Simulation summary

We ran r²SCAN on NiP3 (space group Im-3) and found that its rigidity modulus is 84.3 GPa and its elastic modulus is 207 GPa.
When Hf3NiRh2As3 (space group P3m1) is calculated with r²SCAN, the atomic volume is 17.8 Å3/atom.